DFT results

## one HF molecule on free-standing monolayer h-BN with a 13-atom hole (the three rings about one B) whose 9 rim atoms each carry one H, at the transition state for passing through
r2SCAN+rVV10 results
pore widening, taken as the average in-plane shift of the nearest atoms away from the guest: 0.00 Å
maximum atomic displacement in the sheet: 0.35 Å
deformation energy E<sub>def</sub> of the sheet: 0.05 eV
magnetic moment from the integrated net spin density: 0.00 μB

## single NH<sub>3</sub> molecule on pristine unsupported hexagonal BL SiO<sub>2</sub>, in its well within the opening
r2SCAN+rVV10 results
widening of the pore, nearest-O in-plane shift away from the guest, averaged: 0.04 Å
widening of the pore, nearest-Si in-plane shift away from the guest, averaged: 0.01 Å